According to DFT-PBEsol, Zn₃CdPb₄As₆Sb₂ [P1] has a V/N of 28.6 Å³ per atom. According to rev-vdW-DF2, AlPGeS [P3m1] has a V/N of 22.0 Å³ per atom. At the DFT-HSE06 level, Y₂CuZn₄Ga₃ [P-4m2] shows a V/N of 18.0 Å³ per atom. At the PET-OMat-S (machine-learned potential) level, In₇P₂As₃Sb₂ [R3m] (uniaxial strain ε = +1.5% along [0001]) shows a V/N of 30.9 Å³ per atom.